formula	space group	system	theory	remark	result
underdense amorphous InGaZnO$_{4}$ of density 5.24 g/cm³	-	Zn atom (bonded to 4 O; 3.47 Å from the defect) at interstitial H (charge -1; as H on metal; nearest metals Zn at 1.7 Å, Zn at 1.8 Å, Zn at 3.5 Å, Ga at 3.6 Å and In at 3.7 Å)	LAK on r2SCAN geometries	such values missed their lab check; a learned potential made the glass; usually not the lowest form at this charge; includes a lasting rearrangement of the glass; the sign means little, as η is near 1	quadrupole coupling C_Q of ⁶⁷Zn 28.0 MHz
Ga(NMe2)3 adsorbed on α-cristobalite SiO2(101) with 4.9 single silanols per nm²	-	undissociated, 0.61 molecules/nm²	r2SCAN+rVV10	at best metastable, as a reacted form is lower in r2SCAN+rVV10	shortest bond from adsorbate Ga to surface O 2.08 Å; shortest hydrogen bond (O-H···N, from the surface's H to the acceptor) 1.53 Å; largest change in Ga-N bond length on adsorption 0.083 Å; largest change in C-N bond length on adsorption 0.027 Å
a parallel bilayer of MoSe2 sliding from AbA BcB to AbA CaC stacking	-	at -2% biaxial strain, sites lettered from the bottom, anions in capitals	optB86b-vdW	not checked against measurements	lattice constant (fixed at the lone layer's with this strain) 3.225 Å; change in the electrostatic potential step (vacuum above minus below) 88.6 mV; switchable 2D polarization (half the magnitude of the change in the vertical dipole per area) 0.392 pC/m; 2D elastic constant C11 of one layer 135.6 N/m; 2D elastic constant C12 of one layer 28.2 N/m
amorphous HfO$_{2}$ with 6.7 OH/nm²	-	inhibitor layer of phenylphosphonic acid (bound by PhPO3H2 + OH* → PC6H5O3* + H* + H2O), simulation cell cross-section 1.19 nm²	r2SCAN+rVV10	this method missed its lab check on layers' densities and losses; one patch of a glass that a learned potential made; the first product reacted further	saturation coverage (until sites run out or further molecules gain over 1.0 eV less than the first) 3.3 molecules per nm²
bare Ru(0001)	-	reaction Ru(EtCp)(NC4H4) → Ru(EtCp)* + NC4H4* (Ru(EtCp)(NC4H4) = (ethylcyclopentadienyl)(pyrrolyl)ruthenium) at a full inhibitor layer of bis(dimethylamino)dimethylsilane (bound by SiMe2(NMe2)2 → SiC6H17N2* + ½ H2; 1.9 per nm²), 1.57 nm² cell	r2SCAN+rVV10	the inhibitors move aside, over an unknown barrier	reacting Ru-N distance at the transition state 3.33 Å; reacting Ru-C distance at the transition state (shortest of 5) 2.39 Å; reacting Ru-C distance at the transition state (longest of 5) 5.64 Å; reacting Ru-Ru distance at the transition state 2.35 Å
amorphous Si$_{3}$N$_{4}$, surface groups: 4.3 NH$_{2}$/nm² + 4.3 NH/nm²	-	reaction NH2* + tBuCOOH → O2CtBu* + NH3 (tBuCOOH = pivalic acid), in-plane cell area 1.16 nm², pressure of the gas 10 Pa	transition-state theory on ωB97M-V//r2SCAN+rVV10	r2SCAN+rVV10 missed its lab check on sticking probabilities; its edge-sharing tetrahedra may be unusually reactive; one patch of a glass that a learned potential made; the slab has a lower form	log10 of the net rate per site in s⁻¹, ignoring competing reactions (150 °C) 1.7; log10 of the net rate per site in s⁻¹, ignoring competing reactions (250 °C) 1.3; log10 of the net rate per site in s⁻¹, ignoring competing reactions (350 °C) 1.0; log10 of the net rate per site in s⁻¹, ignoring competing reactions (450 °C) 0.8
gamma-ZrH	P4$_{2}$/mmc	-	optB88-vdW//rev-vdW-DF2	not checked against measurements	formation energy -0.45 eV/atom
H-terminated Si(100)-(2×1), one H per surface dimer atom	-	inhibitor layer of 3-hexyne (bound by hexyne + H* → C6H11*), simulation cell cross-section 1.18 nm²	HSE06-D3(BJ)//r2SCAN+rVV10	r2SCAN+rVV10 missed its lab check on layers' densities and losses; this layer may not form	reaction energy per added molecule (from 0 to 0.8 per nm²) -2.25 eV; reaction energy per added molecule (from 0.8 to 1.7 per nm²) -2.37 eV; reaction energy per added molecule (from 1.7 to 2.5 per nm²) -2.33 eV; reaction energy per added molecule (from 2.5 to 3.4 per nm²) -1.92 eV; reaction energy per added molecule (from 3.4 to 4.2 per nm²) -0.46 eV
atomic Si adsorbed on Mo(110) precovered with 10.7 O per nm²	-	1.12 nm² cell	rev-vdW-DF2	this method missed its lab check on clean surfaces; the layer has a lower arrangement that the search missed	formation energy (against SiH4(g) and H2(g)) -0.46 eV; change in adsorption energy from the clean surface (positive if weaker) 0.70 eV
alpha-Al2O3	R-3c	Ge on Al's site next to N on O's site, charge 0, atom: Ge with 1 N at 1.79 Å and 5 O at 1.88 to 2.04 Å, part of the defect	HSE06 ΔSCF on r2SCAN geometries	such values missed their lab check	core-level Ge 2p binding-energy shift (relative to Ge on Al's site at charge +1) -1.05 eV
dissociation step CH$_{2}$NC(ad) → CH$_{2}$(ad) + CN(ad) on β-Mo$_{2}$N(001) with mixed Mo/N termination	-	-	harmonic transition-state theory on optB88-vdW//rev-vdW-DF2	the same calculation in rev-vdW-DF2 missed its lab check on barriers	log10 of the backward rate constant in s⁻¹ (300 °C, per site at unit coverages) -0.1
alpha-GaN	-	Cu-on-Ga substitution (Cu$_\text{Ga}$)	DFT-HSE06	this method missed its lab check	highest stable charge 1 e; lowest stable charge -2 e